DFT results

## hydroxylated monoclinic ZrO2(001), with 7.5 bridging OH per nm², reaction O-H* + WF6 → O-WF5* + HF (first ligand exchange), 1.07 nm² cell
r²SCAN+rVV10 results
final-state W–O bond length (new bond): 1.82 Å

## GaN(0001) with every top Ga atom capped, three in four by OH and one in four by H2O, reaction O-H* + WF6 → O-WF5* + HF (first ligand exchange), cell cross-section 1.05 nm² parallel to the surface
r²SCAN+rVV10 results
remark: other bonds change too; the polar slab has an unscreened field
bond distance of the new W-O bond in the product state: 1.79 Å